DFT results

| crystal | case | method | remark | surface excess stress parallel to the cell edge of length 5.21 Å (positive values indicate tension) [N/m] | surface stress perpendicular to the 5.21 Å cell edge (tensile positive) [N/m] | absolute shear surface stress along the 5.21 Å lattice vector [N/m] |
|---|---|---|---|---|---|---|
| vacuum-separated Hf0.5Zr0.5O2 (100) slab containing 5 cation planes and constructed from the nonpolar orthorhombic structure (space group Pbcn) | Miller indices referred to a 4.9 × 5.7 × 5.2 Å cell, alternating Hf and Zr planes, clean surface | r2SCAN+rVV10 | not checked against measurements | -3.68 | -0.62 | 0.00 |